At the WC level, In<sub>2</sub>AsP (P-4m2) (remark: doubtful: it includes the strain energy of another functional's geometry) shows a mixing energy relative to InP and InAs in the F-43m structure of 6.579 meV/atom.